Simulation summary

ScGaAl2N4 [Cmmm] (-0.75% uniaxial strain along [100]) was studied in TM, where its mean atomic volume equals 9.4 Å³/atom.